First-principles data

## monoclinic HfO2 (P21/c), Sc on Hf's site next to W on Hf's site, charge +2, spin 1/2, about C1 symmetry, nucleus: O with 3 Hf at 2.04 to 2.18 Å, 2.74 Å from the atom with the most spin
PBEsol on HSE06 geometries results
isotropic ¹⁷O hyperfine constant A_iso: -5.88 MHz
A_dip(¹⁷O) (A∥ = A_iso + 2A_dip): -12.6 MHz
atomic spin population (Voronoi partitioning): 0.081 electrons

## pre-reaction adduct of WO2Cl2 and HN(CH3)2 on the gas-phase protolysis path yielding WO2(N(CH3)2)Cl + HCl, calculated as a singlet
PW6B95-D3(BJ)//ωB97X-D3(BJ) results
remark: not checked against measurements
ΔH_298 with respect to the isolated reactants: -100.6 kJ mol⁻¹

## gallium phosphide (F-43m), under (111)[11-2] shear, all other stress components relaxed
r²SCAN results
strain perpendicular to the slip plane at a shear strain of 1.4%: 0.0 %
strain perpendicular to the slip plane at a shear strain of 3.5%: 0.0 %
strain perpendicular to the slip plane at a shear strain of 7%: 0.1 %
strain perpendicular to the slip plane at a shear strain of 10.5%: 0.1 %
strain perpendicular to the slip plane at a shear strain of 14%: 0.1 %
strain perpendicular to the slip plane at a shear strain of 17.5%: 0.2 %

## polar Pca2₁ HfO2 with cation-site Y and anion-site H fractions of 6.25% and 3.12% respectively, fully relaxed, one Hf30Y2O62H2 SQS, uniform shift-across (SA) switching path through Pbcm, O passing through the cation planes
PBEsol results
remark: the same calculation in r2SCAN+rVV10 missed its lab check; real films switch at far lower fields
intrinsic coercive field from the maximum slope of the switching path, forward: 17.4 MV/cm
Ec (intrinsic, max. path slope, backward): 17.4 MV/cm